Simulation summary

RPA@r²SCAN gives Co₄HfNbSi₄ (Cmmm) a Co₂HfSi₂–Co₂NbSi₂ mixing energy (I4/mmm endmembers as reference) of -0.935 meV/atom.